DFT results

| compound | symmetry | system | functional | remark | result |
|---|---|---|---|---|---|
| diamond-cubic Ge | Fd-3m | vacancy of Ge next to interstitial H, net spin 1 μB at charge 0 and 0 μB at charge -1 | HISS | the spin is unsure | generalized coordinate change ΔQ, charge states 0/-1 3.47 amu^½ Å; maximum atomic displacement between charge states 0 and -1 0.31 angstrom |
| monoclinic HfO2 | P21/c | In on the Hf site, N↑ − N↓ equivalent to 1 μB at q = 0 and 0 μB at q = -1 | HISS | the same atoms are lower as another defect | generalized coordinate change ΔQ, charge states 0/-1 3.45 amu^½ Å; maximum atomic displacement between charge states 0 and -1 0.18 angstrom |
| N vacancy near the SiO2/Si3N4 interface | - | d = 3.1 Å from interface 1 into a-Si3N4, local coordination 3 × Si | HSE06 | one site in one model; the glass itself may hold the carrier; this method missed its lab check; includes rebonding | offset ΔQ of the potential energy minima in the configuration coordinate diagram, +3/+1 8.3 amu^½ Å |
| alpha-GaN | - | Rh on the Ga site, N↑ − N↓ equivalent to 0 μB at q = +2 and 1 μB at q = +1 | DD-r2SCAN | - | generalized coordinate change ΔQ, charge states +2/+1 1.53 amu^½ Å; maximum atomic displacement between charge states +2 and +1 0.14 angstrom |
| beta-Si3N4 | - | Cr on the Si site, N↑ − N↓ equivalent to 1 μB at q = +1 and 2 μB at q = 0 | DD-r2SCAN | - | generalized coordinate change ΔQ, charge states +1/0 0.80 amu^½ Å; maximum atomic displacement between charge states +1 and 0 0.07 angstrom |
| α-quartz SiO2 | - | Re on the Si site, total magnetic moment 4 μB for q = -1 and 3 μB for q = -2, metastable configuration at q = -1 | r2SCAN | - | generalized coordinate change ΔQ, charge states -1/-2 10.81 amu^½ Å; maximum atomic displacement between charge states -1 and -2 1.46 angstrom |
| baddeleyite (ZrO2) | - | Hg on the Zr site, N↑ − N↓ equivalent to 1 μB at q = -3 and 0 μB at q = -4 | HISS | one charge is never the lowest (negative U); it has rearranged away from the named sites | generalized coordinate change ΔQ, charge states -3/-4 7.12 amu^½ Å; maximum atomic displacement between charge states -3 and -4 0.44 angstrom |
| α-Al2O3 | R-3c | vacancy of Al, net spin 2 μB at charge +1 and 3 μB at charge 0, in a metastable form at charge 0 | DD-r2SCAN | - | generalized coordinate change ΔQ, charge states +1/0 4.93 amu^½ Å; maximum atomic displacement between charge states +1 and 0 0.88 angstrom |
| beta-Ga2O3 | - | interstitial N atom, total magnetic moment 1 μB for q = 0 and 0 μB for q = -1, metastable configuration at q = 0 | r2SCAN | - | generalized coordinate change ΔQ, charge states 0/-1 2.53 amu^½ Å; maximum atomic displacement between charge states 0 and -1 0.21 angstrom |
| 4H-SiC | P63mc | interstitial Ag atom, total magnetic moment 1 μB for q = 0 and 0 μB for q = -1, metastable configuration at q = -1 | HSE06 | one charge is never the lowest (negative U) | generalized coordinate change ΔQ, charge states 0/-1 1.52 amu^½ Å; maximum atomic displacement between charge states 0 and -1 0.11 angstrom |
| HfSiO4 | I41/amd | vacancy of Hf, net spin 2 μB at charge +2 and 1 μB at charge +1, in a metastable form at charge +1 | r2SCAN | one charge would lose its carrier to a band | generalized coordinate change ΔQ, charge states +2/+1 2.32 amu^½ Å; maximum atomic displacement between charge states +2 and +1 0.13 angstrom |
| InGaZnO4 | P2/m | S on the O site, cation-ordered model, O sublattice site surrounded by 2 Ga + 2 Zn at 2.03 Å on average, spin moment 0 μB at charge +2 and 1 μB at charge +1, higher-energy local minimum at charge +2 | HSE06 | one charge is never the lowest (negative U) | generalized coordinate change ΔQ, charge states +2/+1 8.62 amu^½ Å; maximum atomic displacement between charge states +2 and +1 0.67 angstrom |
| c-Si | - | substitutional Re atom, N↑ − N↓ equivalent to 1 μB at q = 0 and 0 μB at q = -1 | DD-r2SCAN | - | generalized coordinate change ΔQ, charge states 0/-1 0.57 amu^½ Å; maximum atomic displacement between charge states 0 and -1 0.03 angstrom |
| zinc-blende Si0.5Ge0.5 | - | Mn on the Si site, alloy with ordered site occupancy, spin-only moment 3 μ_B at charge state 0, 4 μ_B at charge state -1 | r2SCAN | may be a broken-symmetry spin state | generalized coordinate change ΔQ, charge states 0/-1 1.75 amu^½ Å; maximum atomic displacement between charge states 0 and -1 0.07 angstrom |
| H interstitial near the amorphous SiO2/amorphous InGaZnO4 interface | - | 4.0 Å from interface 2 in a-InGaZnO4, bonded to 1 O for q = +1 and to 1 Ga for q = -1 | HSE06 | one site in one model; one charge is only metastable; its depth differs with its charge; this method missed its lab check; includes rebonding | offset ΔQ of the potential energy minima in the configuration coordinate diagram, +1/-1 18.5 amu^½ Å |